DFT results

| Compound | System | Functional | Remark | Result |
|---|---|---|---|---|
| V_O–2H cluster near the SiO2/4H-SiC(11-20) heterointerface | z = 0.6 Å into amorphous SiO2, with z = 0 at interface 1 | TASK | one site in one model; the passivant doesn't stay bonded at the defect; the defect moves or rebonds away from this site; the same calculation in HSE06 missed its lab check | defect level (+1/0) above E_V of 4H-SiC 0.89 eV |
| H-containing O vacancy near the Al2O3 interface with the 4H-SiC(0001) face | 0.8 Å into the amorphous Al2O3 from interface 1, the Si face (0001) of 4H-SiC against Al2O3 | TASK | one site in one model; one charge is only metastable; the glass itself may hold the carrier; the passivant doesn't stay bonded at the defect; the same calculation in HSE06 missed its lab check | defect level (+3/+1) above E_V of 4H-SiC -0.36 eV |